Computed values

Calculations on CsCl-type ruthenium monosilicide (Pm-3m) with r²SCAN yield a density of states within about 0.4 eV of the Fermi level of 0.136 states/eV per atom, a shear modulus (Hill average) of 116.4 GPa, a Young's modulus (Hill average) of 306.6 GPa, an elastic constant C11 of 542.4 GPa, an elastic constant C12 of 147.4 GPa and an elastic constant C44 of 80.51 GPa. With DFT-LDA, we obtain for ordered In0.5Ga0.5F3 (R-3) an electron effective mass of 0.47 m_e. With MACE-MPA-0 (machine-learned potential), we obtain for ScRu3C (scandium ruthenium carbide) (Pm-3m) (remark: without LO-TO splitting) a highest zone-center phonon of 439 cm-1. Calculations on Ga3B4P7 (I-4m2) (-1% biaxial strain in the (100) plane) with r2SCAN+D4 yield a calculated smallest direct gap of 0.425 eV. With rSCAN, we obtain for Na2AsF5 (I4mm) a formation energy of -2.51 eV/atom. Calculations on Tl2PdCl3Br (Amm2) (+1.6% uniaxial strain along [001]) with r²SCAN (remark: without LO-TO splitting) yield a highest zone-center phonon of 313 cm-1. Calculations on MnSi2 (manganese disilicide) (P4/mmm) with SevenNet-l3i5 (machine-learned potential) yield a formation energy of -0.33 eV/atom. With HISS, we obtain for Li3Cl2At (Imm2) (+2.4% biaxial strain in the (001) plane) a volume of 24.8 Å³/atom. Calculations on TaReS2Se2 (P3m1) with HSE06+D3(BJ) yield a volume of 18.4 Å³/atom. With DFT-LDA, we obtain for Zr5TaIr2 (P-4m2) a density of states within about 0.2 eV of the Fermi level of 1.121 states/eV per atom. With MACE-MPA-0 (machine-learned potential), we obtain for In2Ga3P3O3 (Pmm2) a volume of 21.0 Å³/atom. With GGA-PBEsol, we obtain for Zr2N (Pnnm) a resistivity at 300 K of 22.8 μΩ cm. With HSE, we obtain for Cd3ZnS3Te (Pm) a calculated smallest direct gap of 1.691 eV. Calculations on HfZrZnIn intermetallic (P4mm) with GGA-PBEsol yield a volume of 19.2 Å³/atom. With Stillinger-Weber (force field), we obtain for ordered Hg0.6Zn0.4Te (I-4m2) (-2.4% uniaxial strain along [001]) an energy relative to the unstrained cell of 2.045 meV/atom and a uniaxial stress, positive in tension of -0.855 GPa. Calculations on ordered ZnSe0.25Te0.75 (R3m) with r²SCAN yield a formation energy of -0.61 eV/atom. With HSE, we obtain for PtGaAl2 intermetallic (Cmcm) a volume of 16.5 Å³/atom. With rVV10, we obtain for CaMgSbCl (R-3m) a lowest optical phonon at the zone centre (negative if imaginary) of 60.82 cm⁻¹. Calculations on W4SeS3Te4 (Pm) with HSE yield a calculated band gap of 0.84 eV. Calculations on PtRhAl2 intermetallic (I-4m2) with r²SCAN yield a volume of 14.1 Å³/atom. With r²SCAN, we obtain for ordered Zn0.5Cd0.5S (P-4m2) a static dielectric constant of 9.0. Calculations on Ga3PSb2 (P3m1) (+3% shear strain between [0001] and [11-20]) with r²SCAN yield a lowest optical phonon at the zone centre (negative if imaginary) of 43.71 cm⁻¹. Calculations on CaSc2TiO6 (calcium scandium titanium oxide) (R-3) with SevenNet-0 (machine-learned potential) yield a shear modulus (Hill average) of 53.29 GPa, a Young's modulus (Hill average) of 134.6 GPa, an elastic constant C11 of 253.3 GPa, an elastic constant C12 of 95.71 GPa, an elastic constant C13 of 35.73 GPa and an elastic constant C33 of 108.1 GPa. Calculations on YIr2B2C (I4/mmm) with PET-OMat-S (machine-learned potential) yield a formation energy of -0.58 eV/atom.